Simulation summary

CaCdZnO3 (P3m1); SevenNet-l3i5 (machine-learned potential); atomic volume 15.8 Å^3/atom
GeBi2Ga2Te7 (P3m1), at 3 GPa; r²SCAN+rVV10 (remark: doubtful: the average over energy may be far from the value at the Fermi level itself, and can even change the other way); N(E) within ~0.4 eV of EF 0.278 states/eV per atom
3R-molybdenum disulfide (R3m), uniaxially strained by +2% along [0001], zero transverse strain; PBE+D3(BJ); mean nearest-neighbour distance 2.400 angstrom; shortest S–X distance (X in the first shell) 2.400 angstrom; longest S–X distance (X = first-shell neighbor) 2.401 angstrom
Sr2RuO2S2 (I4/mmm), -0.75% equibiaxial strain in (110); DFT (PBEsol); strain perpendicular to the (110) plane 0.279 %